Computed values

* W2Ni3Si (P6_3/mmc): r²SCAN site moments (W) 0.12 μB, site moments (Ni) 0.46 μB
* SrPt3Rh4O12 (Im-3): r²SCAN site moments (Pt) 0.20 μB, site moments (Rh) 0.03 μB, site moments (O) 0.06 μB
* Ti6Co5Ir (Immm): r²SCAN site moments (Ir) 0.16 μB
* NaGd(SO4)2·H2O (P3_221): r²SCAN site moments (Gd) 6.90 μB
* Tl4U3PuSe8 (R-3m): r²SCAN+rVV10 site moments (U) 2.59 μB, site moments (Pu) 4.99 μB
* Sr4MgTi3O12 (Im-3m): r²SCAN site moments (Ti) -0.04 μB
* MnCo4 (I4/m): r²SCAN site moments (Mn) 3.42 μB, site moments (Co) 1.92 μB
* Fe3NiRh2 (Cmmm): r²SCAN site moments (Ni) 0.92 μB
* TlNp2Br6 (C2/m): r²SCAN+rVV10 site moments (Np) 3.99 μB
* MoCrNiRh (Pmmm): r²SCAN site moments (Mo) -0.74 μB, site moments (Cr) 2.20 μB, site moments (Ni) -0.30 μB, site moments (Rh) -0.10 μB
* KTlPuBr6 (P-31c): r²SCAN+rVV10 site moments (Pu) 4.03 μB, site moments (Br) -0.04 μB
* VCoNiGa (I-4m2): r²SCAN site moments (V) 1.01 μB, site moments (Co) 1.36 μB, site moments (Ni) 0.62 μB
* Cs2Rb3IrO6 (C2/m): r²SCAN site moments (Ir) 0.77 μB
* Ba3U2PuO9 (C2/m): r²SCAN+U site moments (U) 1.29 μB, site moments (Pu) 4.28 μB
* SrInPuBr6 (P-31c): r²SCAN+rVV10 site moments (Pu) 4.81 μB
* UOS (P4/nmm): r²SCAN site moments (U) 1.73 μB, site moments (S) -0.06 μB; vs experimental value: ordered moment = 1.9 μB (for U, 4.2 K)